Calculated properties

[HSE06 ΔSCF on r2SCAN+rVV10 geometries] clean (101)-oriented anatase-type TiO₂ surface, N atom (bonded to 3 Si) of intact adsorbed trisilylamine, coverage 0.86 × 10¹⁴ cm⁻² (remark: its lab check passed, but had no case like this; at best metastable, as a reacted form is lower): BE(N 1s) relative to E_vac of the surface prior to adsorption (single-line experimental calibration) = 403.62 eV
[r2SCAN ΔSCF on r2SCAN+rVV10 geometries] (101̄0)-oriented AlN whose outermost Al atoms each carry one NH₂ and whose outermost N atoms each carry one H, N atom (in CH6AlN2; bonded to 2 H and N; accepting an H bond from N) of the adsorbed product of the step N-AlMe2* + N2H4 → N-AlMe(NHNH2)* + CH4 (earlier: AlMe3 monomer binds at N-H and loses Me as CH4), coverage 1.08 × 10¹⁴ cm⁻² (remark: its lab check passed, but had no case like this; the product may have lower forms): BE(N 1s) relative to E_vac of the surface prior to adsorption (single-line experimental calibration) = 404.12 eV, ΔEB(N 1s) relative to the substrate line = 3.26 eV, N 1s initial-state shift vs. the substrate line = 1.63 eV, final-state (screening) contribution to the N 1s binding energy shift from the substrate line = 1.63 eV
[PBEsol ΔSCF on r2SCAN+rVV10 geometries] bare Cu(111) slab, N atom (bonded to H, N and C, and to Cu of the surface) of intact adsorbed tBuNHNH2, coverage 1.14 × 10¹⁴ cm⁻² (remark: its lab check passed, but had no case like this): N 1s BE (vs. EF, one-point calibration to experiment) = 400.57 eV
[r2SCAN ΔSCF on r2SCAN+rVV10 geometries] bare TiN(100) surface, N atom (in C10H24N3W; bonded to C and W, and to Ti of the surface) of the adsorbed product of the step W(NtBu)2(NMe2)2 → W(NtBu)2(NMe2)* + NMe2*, coverage 0.86 × 10¹⁴ cm⁻² (remark: its lab check passed, but had no case like this; the product may have lower forms): N 1s BE (vs. EF, one-point calibration to experiment) = 397.47 eV, ΔEB(N 1s) relative to the substrate line = 0.25 eV, N 1s initial-state shift vs. the substrate line = 0.12 eV, final-state (screening) contribution to the N 1s binding energy shift from the substrate line = 0.13 eV
[r2SCAN ΔSCF on r2SCAN+rVV10 geometries] bare Mo(110) slab, N atom (bonded to 2 C and Si, and to Mo of the surface) of intact adsorbed SiH2(NMe2)2, coverage 0.89 × 10¹⁴ cm⁻² (remark: its lab check passed, but had no case like this): N 1s BE (vs. EF, one-point calibration to experiment) = 398.87 eV
[r2SCAN ΔSCF on r2SCAN+rVV10 geometries] aminated monoclinic HfO2(001), with 3.8 bridging NH2 and 3.8 bridging OH per nm², surface N atom (bonded to 2 H and Hf, and to Sn of the adsorbate; 0.5 Å above the adsorbate-free surface's top heavy atom) beside reacted Sn(NMe2)4 (turned into C8H25N4Sn (with H from the slab, on Hf and N)), coverage 0.95 per nm² (remark: its lab check passed, but had no case like this; the surface is metastable, as it has a lower form; other products may be lower): BE(N 1s) relative to E_vac of the surface prior to adsorption (single-line experimental calibration) = 402.50 eV
[r2SCAN ΔSCF on r2SCAN+rVV10 geometries] NH₂- and NH-covered beta-phase Si₃N₄(0001) (6.0 and 6.0 per nm², respectively), N atom (in H5N2Si; bonded to H, N and Si; accepting an H bond from N) of the adsorbed product of the step N-SiH2Cl* + N2H4 → N-SiH2(NHNH2)* + HCl (earlier: SiH2Cl2 binds at N-H and loses Cl as HCl), coverage 0.67 × 10¹⁴ cm⁻² (remark: its lab check passed, but had no case like this; the product may have lower forms): BE(N 1s) relative to E_vac of the surface prior to adsorption (single-line experimental calibration) = 403.51 eV, ΔEB(N 1s) relative to the substrate line = 3.09 eV, N 1s initial-state shift vs. the substrate line = 1.98 eV, final-state (screening) contribution to the N 1s binding energy shift from the substrate line = 1.11 eV
[PBEsol ΔSCF on r2SCAN+rVV10 geometries] O-precovered Ru(0001) (0.25 ML, hcp sites, 2×2), N atom (bonded to H and 2 C, and to Ru of the surface) of intact adsorbed HNEtMe, coverage 0.99 × 10¹⁴ cm⁻² (remark: its lab check passed, but had no case like this): N 1s BE (vs. EF, one-point calibration to experiment) = 399.67 eV